Calculated properties

When gaseous WCl4(NH2)⁻ (triplet, anion of: amidotetrachlorotungsten) is calculated with ωB97X-D3(BJ), the maximum Cl-W-N angle is 118 °.